Calculated properties

r²SCAN predicts that Nᵢ migration in iridium monosilicide in Pnma (at the highest-energy transition state for diffusion along [010], N coordinated by 2 Si) has a Bader charge of N of -1.92 e and a Bader volume of N of 10.9 Å³.